rutile-structured TiO2, (100) film clamped to the lattice of RuO2, space group Pnn2 by DFT (LDA) (remark: not checked against measurements) => E(strained) − E(stress-free) 92.1 meV per formula unit, average in-plane stress (tensile positive) 6.3 GPa, in-plane epitaxial strain applied through basal lattice constant a (positive for tension) -2.67 %, in-plane lattice-mismatch strain via c (negative if compressive) 5.42 %
SrTiO3-based perovskite alloy with 1 La on the Sr sublattice and 1 Al on the Ti sublattice per 4 formula units, lowest-energy configuration found, (111) film under 0% biaxial strain, space group P1 by DFT-PBEsol (remark: not checked against measurements; for one orientation of the dopants) => E(strained) − E(stress-free) 0.5 meV per formula unit, average in-plane stress (tensile positive) 0.1 GPa